DFT results

GeSe with an amorphous structure, reaction Ge-Ge + HCl → Ge-Cl + H-Ge of one molecule with one Ge-Ge bond, at one 2.6 Å bond picked for a low transition state, with the attacked Ge bonded to 3 Se and 1 Ge, and the leaving Ge to 2 Se and 1 Ge at angles of 92° and 93° to the bond, with the molecule beside it, before it reacts | r2SCAN+rVV10 (remark: a learned potential made the glass) | Ge···Ge separation between the attacked centre and the departing atom: 2.61 angstrom | d(Ge–Cl) between the attacked atom and the Cl from the molecule: 3.49 angstrom | distance between the attacking molecule's chlorine and the transferring hydrogen: 1.39 angstrom | distance between the leaving Ge and the transferred H: 3.15 angstrom